K3BeF5 (space group I4/mcm)
functional: r2SCAN shifted to the HSE06 gap
long-wavelength index of refraction: 1.40
high-frequency dielectric constant ε∞: 1.95
real part of the complex refractive index at 589 nm: 1.40
optical anisotropy Δn in the long-wavelength limit: 0.001
double refraction for 589 nm light: 0.001
Abbe number Vd: 120

Cs4PbO4 (space group P21/c)
functional: r2SCAN+rVV10 shifted to the HSE06 gap
long-wavelength index of refraction: 1.86
high-frequency dielectric constant ε∞: 3.45
real part of the complex refractive index at 589 nm: 1.92
optical anisotropy Δn in the long-wavelength limit: 0.022
double refraction for 589 nm light: 0.024
Abbe number Vd: 17

Cs4AgI3 (space group Cmmm)
functional: r2SCAN+rVV10 shifted to the HSE06 gap
long-wavelength index of refraction: 1.83
high-frequency dielectric constant ε∞: 3.37
real part of the complex refractive index at 589 nm: 1.99
optical anisotropy Δn in the long-wavelength limit: 0.013
double refraction for 589 nm light: 0.066
optical absorption edge at 1 μm⁻¹ (direct transitions only): 2.68 eV

SrEuSi2N4 (space group I-4)
functional: r2SCAN shifted to the HSE06 gap
long-wavelength index of refraction: 2.16
high-frequency dielectric constant ε∞: 4.66
real part of the complex refractive index at 589 nm: 2.23
optical anisotropy Δn in the long-wavelength limit: 0.065
double refraction for 589 nm light: 0.078
Abbe number Vd: 17

CaZnSnO4 (space group Imma)
functional: r2SCAN shifted to the HSE06 gap
long-wavelength index of refraction: 1.86
high-frequency dielectric constant ε∞: 3.44
real part of the complex refractive index at 589 nm: 1.89
optical anisotropy Δn in the long-wavelength limit: 0.031
double refraction for 589 nm light: 0.033
Abbe number Vd: 38

Rb2MgH3F (space group Immm)
functional: r2SCAN shifted to the HSE06 gap
long-wavelength index of refraction: 1.63
high-frequency dielectric constant ε∞: 2.67
real part of the complex refractive index at 589 nm: 1.67
optical anisotropy Δn in the long-wavelength limit: 0.052
double refraction for 589 nm light: 0.062
Abbe number Vd: 28

CsK2PdO2 (space group Pnnm)
functional: r2SCAN+rVV10 shifted to the HSE06 gap
long-wavelength index of refraction: 1.94
high-frequency dielectric constant ε∞: 3.77
real part of the complex refractive index at 589 nm: 1.81
optical anisotropy Δn in the long-wavelength limit: 0.107
double refraction for 589 nm light: 0.337
optical absorption edge at 1 μm⁻¹ (direct transitions only): 1.90 eV

BaEuAl4O8 (space group P-31m)
functional: r2SCAN shifted to the HSE06 gap
long-wavelength index of refraction: 1.70
high-frequency dielectric constant ε∞: 2.87
real part of the complex refractive index at 589 nm: 1.72
optical anisotropy Δn in the long-wavelength limit: 0.003
double refraction for 589 nm light: 0.005
optical absorption edge at 1 μm⁻¹ (direct transitions only): 3.25 eV

BaVOF4 (space group Fdd2)
functional: r2SCAN+U shifted to the HSE06 gap
long-wavelength index of refraction: 1.65
high-frequency dielectric constant ε∞: 2.71
real part of the complex refractive index at 589 nm: 1.66
optical anisotropy Δn in the long-wavelength limit: 0.099
double refraction for 589 nm light: 0.107
Abbe number Vd: 54

CrIrBr6 (space group C2)
functional: r2SCAN+U+rVV10 shifted to the HSE06 gap
long-wavelength index of refraction: 2.28
high-frequency dielectric constant ε∞: 5.20
real part of the complex refractive index at 589 nm: 2.46
optical anisotropy Δn in the long-wavelength limit: 0.135
double refraction for 589 nm light: 0.188
optical absorption edge at 1 μm⁻¹ (direct transitions only): 2.46 eV

CuC2S2O6F6 (space group P-1)
functional: r2SCAN+rVV10 shifted to the HSE06 gap
long-wavelength index of refraction: 1.54
high-frequency dielectric constant ε∞: 2.37
real part of the complex refractive index at 589 nm: 1.55
optical anisotropy Δn in the long-wavelength limit: 0.084
double refraction for 589 nm light: 0.093
Abbe number Vd: 54

Na2AcAlH8 (space group P2/m)
functional: r2SCAN shifted to the HSE06 gap
long-wavelength index of refraction: 1.99
high-frequency dielectric constant ε∞: 3.94
real part of the complex refractive index at 589 nm: 2.07
optical anisotropy Δn in the long-wavelength limit: 0.091
double refraction for 589 nm light: 0.106
optical absorption edge at 1 μm⁻¹ (direct transitions only): 3.82 eV